Relaxed structures from a DFT study of the Ga vacancy at the Ga core of the Lomer edge dislocation in GaP (F-43m)

They can include metastable forms and reference structures, such as a clean host or a free molecule. Learned potentials proposed many of the starting structures, and made any amorphous part.

The defect in the dipole's cell (Ga279P280, charge -1), relaxed in r2SCAN:
559
Lattice="19.1433 -19.3605 -1.9294 19.1434 19.3605 1.9258 0 0 15.4207" pbc="T T T"
Ga 19.158 -17.297 -0.009
P 21.177 -15.915 -0.008
P 17.373 -15.843 -0.003
Ga 19.671 -11.764 -0.003
Ga 23.499 -11.815 -0.006
Ga 15.917 -11.679 -0.003
Ga 12.146 -11.519 0
P 25.493 -10.471 -0.004
P 21.606 -10.385 -0.002
P 10.208 -10.259 -0.001
P 14.081 -10.273 -0.001
P 17.826 -10.337 0
Ga 8.282 -6.377 0.029
Ga 12.148 -6.418 0.047
Ga 15.897 -6.323 0.006
Ga 19.608 -6.218 0.002
Ga 23.468 -6.205 -0.002
Ga 27.393 -6.146 -0.003
Ga 31.314 -6.148 -0.004
P 13.975 -5.035 0.009
P 6.505 -4.931 0
P 17.662 -4.837 0.004
P 21.477 -4.823 -0.001
P 25.368 -4.775 -0.002
P 33.337 -4.775 -0.006
P 29.353 -4.698 -0.004
Ga 5.27 -0.75 -0.018
Ga 15.008 -0.794 0.006
Ga 1.446 -0.707 -0.012
Ga 18.921 -0.706 0.001
Ga 22.831 -0.662 -0.002
Ga 35.848 -0.665 -0.009
Ga 26.766 -0.585 -0.004
Ga 31.918 -0.586 -0.005
P 12.816 0.413 0.046
Ga 11.158 -1.295 0.113
P 10.235 -5.121 0.161
Ga 8.659 -1.538 0.278
Ga 7.047 -3.235 1.6
P 18.782 -18.644 1.918
Ga 21.395 -14.552 1.921
Ga 17.599 -14.495 1.925
P 23.409 -13.211 1.923
P 19.554 -13.124 1.926
P 15.838 -12.995 1.928
Ga 10.205 -8.976 1.928
Ga 14.096 -8.998 1.93
Ga 17.842 -9.004 1.929
Ga 21.618 -8.996 1.926
Ga 25.492 -9.038 1.923
P 8.28 -7.702 1.927
P 12.163 -7.743 1.938
P 15.961 -7.634 1.934
P 19.702 -7.591 1.928
P 23.544 -7.613 1.925
P 27.416 -7.585 1.924
Ga 17.437 -3.483 1.931
Ga 21.284 -3.446 1.926
Ga 25.24 -3.369 1.925
Ga 33.466 -3.37 1.921
Ga 29.351 -3.254 1.925
P 5.006 -2.118 1.89
P 15.421 -2.137 1.935
P 19.256 -2.061 1.927
P 23.142 -2.03 1.925
P 35.561 -2.033 1.919
P 27.161 -1.926 1.923
P 31.54 -1.929 1.923
Ga 7.857 1.826 1.891
Ga 12.516 1.829 1.92
Ga 3.874 2.018 1.913
Ga 16.515 2.016 1.927
Ga 20.387 2.068 1.925
Ga 24.145 2.131 1.922
Ga 34.542 2.126 1.922
Ga 27.693 2.557 1.925
Ga 30.996 2.555 1.92
P 10.192 2.982 1.929
P 5.99 3.321 1.922
P 14.399 3.311 1.927
P 18.363 3.441 1.925
P 22.172 3.524 1.921
P 25.751 3.769 1.922
P 32.939 3.766 1.923
P 29.346 4.108 1.923
Ga 8.271 7.411 1.924
Ga 12.144 7.411 1.927
Ga 16.063 7.549 1.926
Ga 19.899 7.615 1.922
Ga 23.65 7.699 1.92
Ga 27.411 7.845 1.922
P 10.208 8.87 1.926
P 14.068 8.89 1.927
P 17.957 8.982 1.923
P 21.746 9.047 1.921
P 25.488 9.106 1.919
Ga 23.729 13.112 1.93
Ga 16.1 13.159 1.923
Ga 19.971 13.153 1.919
P 18.09 14.54 1.921
P 21.912 14.538 1.916
P 10.064 -3.922 2.04
Ga 13.829 -3.792 1.961
P 11.826 -2.642 1.978
P 6.604 -4.793 3.617
Ga 19.162 -17.299 3.847
P 21.184 -15.919 3.847
Ga 8.277 -6.357 3.817
P 10.296 -5.202 3.81
P 33.343 -4.776 3.848
Ga 5.282 -0.811 3.827
Ga 1.46 -0.708 3.843
Ga 35.855 -0.665 3.846
Ga 31.922 -0.586 3.85
P 7.398 0.492 3.817
P 12.971 0.482 3.836
P 3.514 0.675 3.842
P 24.645 0.811 3.85
P 34.05 0.806 3.85
P 30.464 1.284 3.849
Ga 6.156 4.71 3.846
Ga 21.957 4.875 3.849
Ga 25.654 5.087 3.849
P 20.003 6.246 3.848
P 23.721 6.375 3.847
P 27.418 6.566 3.85
Ga 17.957 10.374 3.849
Ga 21.753 10.396 3.846
Ga 25.493 10.395 3.845
P 19.875 11.782 3.845
P 23.642 11.773 3.836
Ga 18.287 15.92 3.846
Ga 22.159 15.895 3.837
P 20.314 17.299 3.841
P 17.378 -15.845 3.852
Ga 19.672 -11.764 3.855
Ga 23.5 -11.814 3.851
Ga 15.919 -11.679 3.859
Ga 12.148 -11.519 3.855
P 25.494 -10.471 3.852
P 21.607 -10.385 3.854
P 10.209 -10.261 3.854
P 14.083 -10.272 3.865
P 17.828 -10.337 3.859
Ga 12.209 -6.471 3.863
Ga 15.923 -6.334 3.871
Ga 19.619 -6.221 3.855
Ga 23.474 -6.205 3.852
Ga 31.319 -6.15 3.851
Ga 27.397 -6.148 3.852
P 14.004 -5.053 3.894
P 17.677 -4.838 3.859
P 21.485 -4.823 3.854
P 25.373 -4.775 3.853
P 29.357 -4.702 3.851
Ga 11.466 -1.273 3.862
Ga 15.096 -0.794 3.867
Ga 18.951 -0.708 3.857
Ga 22.844 -0.663 3.853
Ga 26.773 -0.585 3.851
P 16.889 0.668 3.854
P 20.771 0.719 3.853
P 28.229 1.285 3.853
Ga 10.2 4.453 3.854
Ga 14.251 4.704 3.854
Ga 18.161 4.812 3.852
Ga 33.043 5.083 3.852
Ga 29.349 5.349 3.851
P 8.247 5.964 3.854
P 12.161 5.96 3.855
P 16.144 6.147 3.852
P 31.281 6.564 3.853
Ga 10.211 10.319 3.854
Ga 14.076 10.324 3.853
P 12.15 11.774 3.853
P 16.025 11.751 3.85
Ga 9.074 -1.033 4.078
P 8.29 -7.661 5.745
Ga 6.562 -3.725 5.686
Ga 23.823 13.187 5.689
P 18.779 -18.643 5.775
Ga 21.397 -14.554 5.776
Ga 17.599 -14.496 5.782
P 23.412 -13.216 5.775
P 19.556 -13.125 5.782
P 15.839 -12.996 5.787
Ga 10.202 -8.961 5.771
Ga 14.083 -8.981 5.792
Ga 17.842 -9.003 5.79
Ga 21.618 -8.996 5.783
Ga 25.493 -9.038 5.78
P 12.149 -7.718 5.804
P 15.961 -7.636 5.801
P 19.702 -7.591 5.784
P 23.545 -7.613 5.781
P 27.417 -7.586 5.78
Ga 10.222 -3.886 5.776
Ga 13.866 -3.725 5.808
Ga 17.487 -3.483 5.789
Ga 21.307 -3.447 5.783
Ga 25.249 -3.37 5.781
Ga 33.457 -3.37 5.775
Ga 29.352 -3.254 5.777
P 8.453 -2.447 5.801
P 11.977 -2.445 5.821
P 4.916 -2.128 5.767
P 15.509 -2.129 5.793
P 19.297 -2.058 5.785
P 23.16 -2.03 5.782
P 35.546 -2.032 5.773
P 27.168 -1.926 5.778
P 31.535 -1.928 5.777
Ga 7.87 1.828 5.788
Ga 12.541 1.805 5.786
Ga 3.88 2.011 5.773
Ga 16.529 2.013 5.785
Ga 20.395 2.066 5.781
Ga 24.151 2.13 5.778
Ga 34.545 2.126 5.778
Ga 27.696 2.557 5.781
Ga 30.999 2.555 5.777
P 10.203 2.973 5.781
P 5.998 3.315 5.769
P 14.409 3.308 5.777
P 18.372 3.443 5.78
P 22.178 3.523 5.777
P 25.754 3.769 5.778
P 32.942 3.766 5.779
P 29.349 4.108 5.78
Ga 8.272 7.411 5.782
Ga 12.146 7.409 5.783
Ga 16.064 7.547 5.78
Ga 19.899 7.613 5.774
Ga 23.652 7.698 5.774
Ga 27.41 7.844 5.777
P 10.21 8.87 5.782
P 14.07 8.889 5.781
P 17.958 8.981 5.775
P 21.748 9.045 5.766
P 25.488 9.107 5.774
Ga 16.109 13.16 5.776
Ga 19.991 13.155 5.768
P 18.106 14.54 5.772
P 21.943 14.54 5.759
P 6.466 -5.006 7.645
P 23.664 11.816 7.627
Ga 19.159 -17.297 7.704
P 21.182 -15.92 7.702
P 17.374 -15.843 7.709
Ga 19.669 -11.762 7.71
Ga 23.502 -11.82 7.708
Ga 15.913 -11.673 7.715
Ga 12.141 -11.51 7.708
P 25.494 -10.474 7.707
P 21.608 -10.388 7.709
P 14.077 -10.264 7.722
P 17.825 -10.335 7.718
P 10.203 -10.246 7.702
Ga 8.289 -6.41 7.697
Ga 12.13 -6.417 7.725
Ga 15.887 -6.311 7.723
Ga 19.611 -6.22 7.712
Ga 23.471 -6.206 7.709
Ga 27.394 -6.147 7.707
Ga 31.312 -6.149 7.706
P 10.212 -5.166 7.709
P 13.964 -5.027 7.734
P 17.669 -4.84 7.717
P 21.483 -4.825 7.71
P 25.372 -4.775 7.709
P 33.333 -4.776 7.703
P 29.353 -4.698 7.706
Ga 9.014 -1.181 7.749
Ga 5.311 -0.794 7.697
Ga 15.107 -0.789 7.723
Ga 1.455 -0.711 7.702
Ga 18.962 -0.706 7.713
Ga 22.85 -0.663 7.71
Ga 35.852 -0.665 7.702
Ga 26.775 -0.586 7.706
Ga 31.92 -0.586 7.706
P 7.426 0.501 7.705
P 12.997 0.507 7.723
P 3.516 0.668 7.699
P 16.902 0.672 7.715
P 20.781 0.722 7.711
P 24.65 0.813 7.707
P 34.049 0.807 7.706
P 28.23 1.286 7.709
P 30.465 1.284 7.705
Ga 10.206 4.446 7.715
Ga 6.161 4.703 7.707
Ga 14.255 4.7 7.71
Ga 18.164 4.812 7.708
Ga 21.96 4.874 7.704
Ga 25.655 5.088 7.705
Ga 33.043 5.084 7.708
Ga 29.349 5.351 7.707
P 8.251 5.958 7.708
P 12.165 5.957 7.709
P 16.146 6.145 7.706
P 20.005 6.245 7.7
P 23.721 6.376 7.702
P 27.418 6.568 7.706
P 31.281 6.566 7.71
Ga 10.212 10.317 7.71
Ga 14.078 10.322 7.708
Ga 17.96 10.372 7.702
Ga 21.775 10.418 7.668
Ga 25.502 10.423 7.685
P 12.151 11.773 7.708
P 16.028 11.75 7.704
P 19.878 11.782 7.694
Ga 18.261 15.915 7.701
Ga 22.085 15.884 7.694
P 20.269 17.302 7.698
Ga 11.431 -1.189 7.752
P 18.775 -18.644 9.629
Ga 21.393 -14.551 9.629
Ga 17.594 -14.492 9.637
P 23.413 -13.218 9.637
P 19.552 -13.123 9.635
P 15.832 -12.99 9.643
Ga 10.205 -8.965 9.634
Ga 14.069 -8.966 9.647
Ga 17.829 -8.991 9.644
Ga 21.613 -8.995 9.637
Ga 25.489 -9.038 9.634
P 8.275 -7.697 9.627
P 19.697 -7.589 9.64
P 23.541 -7.613 9.636
P 27.414 -7.586 9.634
Ga 6.565 -3.711 9.583
Ga 17.48 -3.478 9.644
Ga 21.304 -3.447 9.638
Ga 25.247 -3.37 9.636
Ga 33.453 -3.371 9.631
Ga 29.349 -3.254 9.635
P 4.907 -2.128 9.622
P 15.502 -2.128 9.65
P 19.294 -2.059 9.641
P 23.159 -2.03 9.638
P 35.541 -2.032 9.629
P 27.166 -1.926 9.635
P 31.532 -1.928 9.633
Ga 7.862 1.828 9.639
Ga 3.88 2.012 9.63
Ga 16.533 2.018 9.644
Ga 20.397 2.07 9.639
Ga 24.151 2.133 9.634
Ga 34.542 2.127 9.634
Ga 27.694 2.559 9.636
Ga 30.998 2.557 9.633
P 10.206 2.973 9.64
P 5.993 3.319 9.635
P 14.419 3.321 9.645
P 18.376 3.447 9.639
P 22.179 3.528 9.636
P 25.754 3.773 9.635
P 32.94 3.767 9.636
P 29.347 4.11 9.636
Ga 8.272 7.406 9.638
Ga 12.146 7.405 9.639
Ga 16.061 7.54 9.638
Ga 19.904 7.62 9.619
Ga 23.654 7.709 9.623
Ga 27.409 7.854 9.629
P 10.209 8.866 9.637
P 14.069 8.886 9.636
P 17.955 8.978 9.63
P 21.751 9.059 9.6
P 25.489 9.124 9.615
Ga 19.957 13.145 9.626
Ga 23.692 13.062 9.599
Ga 16.094 13.156 9.632
P 18.081 14.536 9.629
P 21.899 14.523 9.62
P 12.138 -7.7 9.654
P 15.946 -7.619 9.653
Ga 10.207 -3.888 9.66
Ga 13.847 -3.714 9.661
P 8.45 -2.439 9.654
P 11.963 -2.439 9.676
Ga 12.551 1.828 9.653
P 6.444 -5.035 11.499
Ga 21.731 10.373 11.544
P 23.61 11.743 11.53
Ga 22.077 15.877 11.549
Ga 19.158 -17.299 11.557
P 21.176 -15.914 11.552
P 17.373 -15.846 11.561
Ga 19.667 -11.762 11.563
Ga 23.497 -11.814 11.561
Ga 15.905 -11.665 11.57
Ga 12.141 -11.51 11.567
P 25.491 -10.471 11.562
P 21.603 -10.384 11.564
P 14.068 -10.251 11.578
P 17.821 -10.334 11.567
P 10.205 -10.247 11.567
Ga 8.284 -6.414 11.559
Ga 12.117 -6.412 11.583
Ga 15.87 -6.299 11.581
Ga 19.603 -6.217 11.568
Ga 23.466 -6.205 11.564
Ga 31.31 -6.151 11.56
Ga 27.391 -6.149 11.562
P 10.198 -5.163 11.612
P 13.943 -5.013 11.596
P 17.658 -4.836 11.572
P 21.476 -4.824 11.566
P 25.368 -4.776 11.564
P 33.329 -4.777 11.558
P 29.35 -4.702 11.561
Ga 8.986 -1.188 11.592
Ga 11.402 -1.193 11.603
Ga 5.304 -0.798 11.558
Ga 15.088 -0.785 11.575
Ga 1.452 -0.71 11.556
Ga 18.952 -0.705 11.568
Ga 22.845 -0.662 11.564
Ga 35.848 -0.666 11.557
Ga 26.773 -0.585 11.562
Ga 31.917 -0.586 11.561
P 7.413 0.503 11.563
P 12.976 0.503 11.584
P 3.511 0.667 11.554
P 16.891 0.67 11.572
P 20.773 0.721 11.566
P 24.646 0.812 11.562
P 34.045 0.806 11.56
P 28.227 1.286 11.563
P 30.462 1.284 11.559
Ga 10.203 4.444 11.568
Ga 6.16 4.695 11.572
Ga 14.248 4.692 11.582
Ga 18.164 4.816 11.566
Ga 21.961 4.885 11.561
Ga 25.653 5.096 11.56
Ga 33.037 5.088 11.563
Ga 29.344 5.356 11.562
P 8.248 5.957 11.566
P 12.162 5.956 11.569
P 16.141 6.142 11.572
P 20.006 6.256 11.556
P 23.723 6.391 11.558
P 27.415 6.578 11.56
P 31.276 6.573 11.563
Ga 10.208 10.317 11.564
Ga 14.071 10.321 11.563
Ga 17.947 10.369 11.558
Ga 25.488 10.399 11.554
P 16.017 11.748 11.559
P 12.146 11.773 11.562
P 19.861 11.774 11.553
Ga 18.254 15.912 11.557
P 20.263 17.299 11.554
Ga 6.547 -3.749 13.421
P 18.769 -18.643 13.485
Ga 21.394 -14.553 13.483
Ga 17.597 -14.496 13.488
P 23.408 -13.212 13.487
P 19.552 -13.125 13.489
P 15.836 -12.996 13.49
Ga 10.204 -8.964 13.499
Ga 14.062 -8.959 13.509
Ga 17.832 -8.998 13.494
Ga 21.612 -8.994 13.492
Ga 25.489 -9.037 13.489
P 8.295 -7.666 13.514
P 12.126 -7.685 13.521
P 15.949 -7.628 13.498
P 19.695 -7.589 13.495
P 23.54 -7.612 13.491
P 27.413 -7.585 13.49
Ga 10.169 -3.87 13.546
Ga 13.804 -3.696 13.523
Ga 17.46 -3.476 13.498
Ga 21.293 -3.445 13.493
Ga 25.242 -3.369 13.491
Ga 33.452 -3.371 13.486
Ga 29.347 -3.254 13.488
P 8.401 -2.443 13.513
P 4.908 -2.131 13.482
P 15.473 -2.125 13.505
P 19.276 -2.058 13.496
P 23.149 -2.03 13.492
P 35.539 -2.032 13.485
P 27.162 -1.926 13.489
P 31.53 -1.929 13.488
Ga 7.87 1.781 13.511
Ga 12.5 1.791 13.527
Ga 3.875 2.022 13.477
Ga 16.512 2.014 13.501
Ga 20.386 2.07 13.492
Ga 24.145 2.134 13.488
Ga 34.539 2.126 13.488
Ga 27.691 2.559 13.49
Ga 30.994 2.556 13.487
P 10.194 2.968 13.497
P 6.003 3.299 13.502
P 14.387 3.291 13.517
P 18.362 3.442 13.495
P 22.171 3.527 13.487
P 25.749 3.773 13.487
P 32.937 3.767 13.488
P 29.344 4.11 13.487
Ga 8.27 7.409 13.491
Ga 12.144 7.41 13.493
Ga 16.062 7.548 13.493
Ga 19.898 7.615 13.489
Ga 23.654 7.71 13.491
Ga 27.409 7.855 13.49
P 10.207 8.87 13.492
P 14.067 8.889 13.492
P 17.955 8.982 13.489
P 21.744 9.049 13.486
P 25.49 9.125 13.495
Ga 23.669 13.048 13.463
Ga 19.95 13.144 13.482
Ga 16.089 13.155 13.487
P 18.075 14.535 13.485
P 21.889 14.523 13.478
P 11.91 -2.412 13.568
P 7.418 0.444 15.44
P 3.477 0.692 15.399
P 16.833 0.655 15.428
P 20.75 0.718 15.42
P 24.635 0.812 15.415
P 34.044 0.807 15.416
P 28.224 1.285 15.417
P 30.46 1.282 15.414
Ga 10.201 4.45 15.418
Ga 6.153 4.706 15.414
Ga 14.252 4.706 15.424
Ga 18.16 4.814 15.42
Ga 21.957 4.877 15.415
Ga 25.653 5.09 15.415
Ga 33.04 5.084 15.416
Ga 29.346 5.35 15.416
P 8.246 5.961 15.419
P 12.161 5.961 15.421
P 16.144 6.149 15.421
P 20.003 6.248 15.416
P 23.719 6.378 15.413
P 27.417 6.569 15.414
P 31.279 6.566 15.417
Ga 10.209 10.319 15.419
Ga 14.073 10.324 15.419
Ga 17.954 10.373 15.416
Ga 21.75 10.393 15.417
Ga 25.502 10.421 15.428
P 12.147 11.774 15.419
P 16.021 11.751 15.417
P 19.87 11.78 15.414
P 23.633 11.776 15.421
Ga 18.253 15.914 15.411
Ga 22.079 15.888 15.403
P 20.258 17.3 15.408
